Computed values

Cd2Hg2SSeTe2 (No. 6) was studied in HSE06, where its mixing enthalpy with respect to Pm CdHgSeTe and Pm CdHgSTe equals 4.991 meV/atom.